Computed values

## Heusler LuPd2Sn
r2SCAN + Boltzmann transport with electron-phonon scattering results
remark: this method missed its lab check
phonon contribution to the electrical resistivity at 295 K: 42.6 μΩ-cm
EMFP at 295 K (ρλ product / phonon-limited resistivity): 3.23 nm

## gaseous GaF3(C2H4), name: (ethylene)trifluorogallium
ωB97M-V//ωB97X-D3(BJ) results
energy change of the cation on relaxation from the neutral geometry (cation consists of weakly bound fragments): -1.80 eV

## gaseous IrCp(thf)⁻, quartet, in loosely held pieces, anion of: (cyclopentadienyl)(tetrahydrofuran)iridium
B2GP-PLYP-D3(BJ)//ωB97X-D3(BJ) results
remark: a ground state's spin is unsure
electronic spin-state splitting E_doublet − E_quartet: -0.16 eV

## dehydrated surface of amorphous SiO2 bearing strained, exposed Si centers and 1.4 free OH groups per square nanometer, inhibitor layer of (dimethylamino)trimethylsilane (bound by SiMe3(NMe2) → SiC3H9* + C2H6N*, opening a bond of the surface), 1.45 nm² supercell
rev-vdW-DF2//r2SCAN+rVV10 results
remark: r2SCAN+rVV10 missed its lab check on layers' densities and losses; one more molecule would fit; one patch of a glass that a learned potential made; the slab has a lower form
reaction energy per newly adsorbed molecule as the surface density rises from 0 to 0.7 molecules/nm²: -3.23 eV
reaction energy per newly adsorbed molecule as the surface density rises from 0.7 to 1.4 molecules/nm²: -1.40 eV

## AlH(CH3)2Cl* dissociation to AlH(CH3)2* + Cl* on the (110) face of the γ phase of TiAl, Al-terminated
RPBE//rev-vdW-DF2 results
remark: this method puts whole depositions too far uphill; a bond is so stretched that an adsorbate may be little more than its pieces
energy change of the surface reaction, each species adsorbed on its own: 0.04 eV

## the gas-phase dissociation GeCl2I2 → GeClI2 + Cl
CCSD(T)//ωB97X-D3(BJ) results
remark: not checked against measurements
bond cleavage energy at 0 K: 3.60 eV

## SiO2 on Si0.75Ge0.25(110) with the in-plane lattice parameter of the Si0.75Ge0.25 fixed to that of Si, Si dangling bond (backed by three Si, a centre of the Pb family) near the interface, at a depth of 1.0 Å in the Si0.75Ge0.25 from interface 1
HSE06 results
remark: one site in one model; this method failed its lab check on Si and SiC
effective U for charge state 0: 0.80 eV

## Ru(0001) (clean surface), tricarbonyl(trimethylenemethane)ruthenium adsorbed on a full inhibitor layer of 1,2,4-triazole (bound by triazole → C2H3N3*; 3.8 per nm²), 1.57 nm² supercell
r2SCAN+rVV10 results
remark: the adsorbed precursor has a lower state, perhaps behind a barrier
closest approach of the molecule's H to any inhibitor N atom: 2.31 angstrom
vertical position of the precursor's Ru atom relative to the topmost non-hydrogen atom of the unperturbed layer, positive above: 3.3 angstrom
Bader charge of the adsorbate: -0.04 e

## reaction Ir(EtCp)(chd)* → Ir(EtCp)* + chd* on Ir(111) precovered with 1.2 (EtCp) per nm², 1.61 nm² cell, chd: 1,3-cyclohexadiene
RPBE//rev-vdW-DF2 results
remark: the clean surface's value is doubtful; it binds differently on the clean surface
ETS(covered) − ETS(clean), both relative to the gas phase: 3.17 eV

## trivalent carbon defect bonded to three silicon atoms near the interface of SiO2 on the polar faces of 4H-SiC, 0.8 Å into the 4H-SiC from interface 2, the C face, (000-1), of 4H-SiC against SiO2, total charge 0, reaction: C• + H2O → C-OH + H
r2SCAN + harmonic transition-state theory results
remark: one path at one site in one model; only H's modes are counted; no tunnelling; not checked against measurements
factor by which the forward reaction is faster with hydrogen than with deuterium at 125 °C: 7.8
factor by which the forward reaction is faster with hydrogen than with deuterium at 400 °C: 3.3
KIE (kH/kD) of the reverse reaction at 125 °C: 1.2
KIE (kH/kD) of the reverse reaction at 400 °C: 1.3

## aqueous species Y(C3H2O4)(H2O)5⁺, capped trigonal prismatic, singlet, ligand bound by 2 carboxyl O; ligand, in any protonation state: malonate
B3LYP-D4/C-PCM with no outer waters results
O–H bond length of the H with the most positive partial charge: 0.971 angstrom
vibrational ZPE: 453.3 kJ/mol
CN(Y): 7

## As dangling bond (backed by one Al, one Ga and one In) with S in place of the As near the interface of Al2O3 on As-terminated In0.5Ga0.5As(001), 0.8 Å deep in In0.5Ga0.5As, measured from interface 2, its As-terminated (001) bottom face adjoining Al2O3
HSE06 results
remark: one site in one model; shallow levels aren't counted
thermodynamically stable charge state for all Fermi levels in the In0.5Ga0.5As gap: 0.00 e

## ZnSe (F-43m), 30° Shockley partial, Burgers vector 1/6⟨112⟩, line along ⟨110⟩, glide plane (111), lowest core structure found, dipole array with cores 19 Å apart
dielectric-dependent r2SCAN hybrid on r2SCAN geometries results
remark: the same calculation in HSE06 missed its lab check
highest occupied level relative to the bulk VBM, over both cores (bulk band gap 2.83 eV): 0.63 eV
lowest empty electronic level of the two cores, referenced to the bulk Ev (Eg,bulk = 2.83 eV): 2.69 eV

## polar orthorhombic (Pca21) Hf0.5Zr0.5O2 with Ti on 6.25% of the cation sites, clamped to the polar phase's (111) plane at +2% biaxial strain, in its own lowest orientation, one quasi-random Hf15Zr15Ti2O64 cell
HSE06 on r2SCAN+rVV10 geometries results
remark: not checked against measurements
energy relative to the polar o-phase (Pca2_1) film: 0.0 meV per formula unit

## InGaZnO4 (amorphous), O atom (bonded to 2 Ga and 1 Zn; 3.51 Å from the defect) at an O vacancy (charge 0; the missing O was bonded to 2 In, 1 Ga and 1 Zn; nearest metals Ga at 1.4 Å, In at 2.0 Å, Zn at 2.5 Å, In at 2.7 Å and Zn at 3.2 Å)
LAK on r2SCAN geometries results
remark: such values missed their lab check; a learned potential made the glass
¹⁷O quadrupolar coupling constant C_Q: 4.73 MHz

## tetragonal Hf0.5Zr0.5O2 (P42/nmc) whose O sites are 3.12% vacant, uncompensated, film constrained in plane to the (111) net of the polar phase, biaxially strained by +2%, own lowest-energy orientation, alloy modeled by one Hf16Zr16O62 SQS
r2SCAN+rVV10 results
remark: not checked against measurements; the tetragonal cell is distorted, and is tetragonal only on average
smallest of the three pseudocubic lattice parameters: 5.085 angstrom
second-longest pseudocubic lattice parameter: 5.095 angstrom
largest of the three pseudocubic cell lengths: 5.218 angstrom

## polar orthorhombic (Pca21) ZrO2 with Si on 6.25% of the cation sites, (111) film at 0% biaxial strain, one quasi-random Zr30Si2O64 cell
LDA results
remark: not checked against measurements
average clamped static dielectric constant: 26.1
through-thickness static dielectric constant at fixed strain: 27.0
mean optical dielectric constant: 5.36
low-frequency dielectric constant along [100], the long axis, at constant strain: 19.6
κ along b (static, fixed strain): 28.1
low-frequency dielectric constant along [001], the polar axis, at constant strain: 30.6

## beta-Si3N4 (P63/m), C on N's site next to a vacancy of N, charge -1, spin 1/2, on the N site with 3 Si at a mean 1.73 Å and the N site with 3 Si at a mean 1.74 Å, about Cs symmetry, nucleus: Si with 3 N at 1.75 to 1.77 Å, with the most spin
r2SCAN on HSE06 geometries results
local spin population from Voronoi analysis: 0.431 electrons

## B out-diffusion at Al-terminated Al3Ta(110), 1.4 boron atoms per square nanometer, reaching the best surface site from the best buried site no deeper than 2.15 Å
RPBE on rescaled rev-vdW-DF2 geometries results
remark: not checked against measurements; a lower route may have been missed; the saddle leads to a state with a displaced host atom
effective barrier for the overall process, ZPE not included: 1.33 eV

## gaseous GeOF2, name: difluorooxogermanium
ωB97M-V//ωB97X-D3(BJ) results
energy of the optimised cation relative to the vertically ionised molecule: -0.48 eV
E(anion//anion) − E(anion//neutral): -1.40 eV

## non-crystalline Ga-Zn oxide of metal composition Ga:Zn = 2:1, Ga atom (neighbours O at 1.82, 1.85, 1.86 and 1.89 Å; nearest metal Ga at 3.03 Å; 4.31 Å from the defect) at an O vacancy (charge +1; the missing O was bonded to 2 Ga and 1 Zn; nearest metals Zn at 1.6 Å, Ga at 1.7 Å, Ga at 3.1 Å, Ga at 3.3 Å and Ga at 3.3 Å)
HSE06 on r2SCAN geometries results
remark: not checked against measurements; a learned potential made the glass; this method's Ga and In couplings were 30 to 70% too small in two measured radicals; the isotropic part lacks core polarization; this form is never the stable one in HSE06
a_iso for ⁶⁹Ga: 115 MHz
principal value of A(⁶⁹Ga) with the smallest magnitude: 111 MHz
intermediate-magnitude principal value of the ⁶⁹Ga hyperfine tensor: 111 MHz
⁶⁹Ga HFC tensor principal value of greatest magnitude: 124 MHz

## pristine am-Al2O3 surface, Cl atom (in Cl2Si; bonded to Si; one of 2 alike) of reacted SiCl4 (split into Cl2Si (on O) and 2 × Cl (on Al)), adsorbate coverage of 0.90 per nm²
PBEsol ΔSCF on r2SCAN+rVV10 geometries results
remark: not checked against measurements; one small patch, and a learned potential made the glass; other products may be lower
Cl 2p3/2 CLS vs. Si-bonded Cl in gas-phase SiCl4: -0.25 eV

## hydrogen-terminated germanium (100)-(2×1) with one hydrogen atom at each end of every dimer, band of the Ge-H stretch of GeH bonded to three Ge (3 modes per cell) at the reacting site after the step Ge-H* + Hf(NMe2)4 → Ge-Hf(NMe2)3* + HNMe2, cell area 1.3 nm²
rev-vdW-DF2 results
remark: the product may have lower forms
average bond length for the stretching mode: 1.563 angstrom

## H-covered Si(001)-2×1, reaction SnCl4(g) + H* → SnCl3* + HCl(g) (exchange with a surface group; the two bonds swap partners) at a surface Ge atom next to Ge, 2.36 nm² cell
RPBE//r2SCAN+rVV10 results
remark: not checked against measurements
adsorption energy before reaction (negative if bound): 0.38 eV

## gas-phase dissociation MoO2Cl(NEt2) → MoOCl(NEt2) + O
B2GP-PLYP-D3(BJ)//ωB97X-D3(BJ) results
remark: not checked against measurements; a ground state's spin is unsure
bond cleavage energy at 0 K: 6.90 eV

## zincite (ZnO), In substitutional on Zn adjacent to a Zn vacancy (InZn–VZn), charge +1, spin 1, about Cs symmetry, nucleus: O with 3 Zn at 2.00 to 2.02 Å, with the most spin, mean of 2 alike
HSE06 results
¹⁷O HFC principal value Aii (lowest in magnitude): 36.1 MHz
intermediate-magnitude principal value of the ¹⁷O hyperfine tensor: 36.3 MHz
principal component of A(¹⁷O) with the largest absolute value: -154 MHz
core contribution to the ¹⁷O Fermi contact term: 54.7 MHz

## Mo3Al (Pm-3n), anti-site disordering, LRO parameter 0.00, ordered = 1, random = 0, no phonons, orientation-averaged
PBEsol + Kubo-Greenwood results
remark: not checked against measurements
electrical resistivity in the T → 0 limit: 105 μΩ-cm

## amorphous SiBCN (hydrogen content 8 at.%, cell composition Si28B24N54C8H10), reaction Si-C + H2O → Si-OH + H-C of one molecule with one Si-C bond, for a single 1.82 Å bond selected for its low transition-state energy, attacked Si coordinated by 3 N and 1 C, leaving C by 1 B and 2 Si at 106° and 133° to that bond
r2SCAN+rVV10 results
remark: the glass is a bond-switching model; other bonds change too; this glass's gap and easiest reactions may be those of defects; counted from a lower form of the glass
ΔE_ZPE (free gas + empty glass → pre-reactive complex): 0.08 eV

## CO2 adsorbed on Co(0001)
rev-vdW-DF2 results
zero-point energy change on adsorption (ΔZPE): 0.01 eV
sum of net atomic Bader charges over the adsorbate: -0.05 e
ΔΦ_ads at an area of 0.85 nm² per adsorbate: -0.08 eV
ω_max of the adsorbate (harmonic): 2326 1/cm

## dissociation of adsorbed CH2CHCH2 into CH2CHCH* and H* on Si-terminated NiSi2(111)
optB88-vdW//rev-vdW-DF2 results
remark: not checked against measurements
energy change of the surface reaction, each species adsorbed on its own: 0.21 eV

## bare W(110) slab, surface W atom (bonded to 10 W, and to 2 C of the adsorbate; 0.1 Å above the adsorbate-free surface's top heavy atom) beside the adsorbed product of the step CoCp(CO)2 → Co(C5H5)(CO)* + CO*, adsorbate coverage of 0.88 per nm²
RPBE ΔSCF on r2SCAN+rVV10 geometries results
remark: its lab check passed, but had no case like this; the product may have lower forms
W 4f7/2 core-level binding energy relative to EF (calibrated against one experimental peak): 31.27 eV
EB(W 4f7/2) − EB(substrate W 4f7/2): -0.12 eV

## amorphous multicomponent oxide with In, Ga and Zn cations in a mole ratio of 2:1:2, O atom (neighbours In at 2.09 Å (which has 6 O), In at 2.09 Å (4 O), In at 2.10 Å (6 O); 2.4 Å from the defect) at interstitial H (charge -1; as H on metal; nearest metals Ga at 1.7 Å, Ga at 1.8 Å, In at 2.7 Å, Zn at 3.0 Å and Ga at 3.3 Å)
r2SCAN ΔSCF results
remark: not checked against measurements; a learned potential made the glass; usually not the lowest form at this charge; without the cell's charged background, about 0.2 eV higher per unit of positive charge
O 1s binding energy relative to the average for oxygen in the defect-free film: -0.73 eV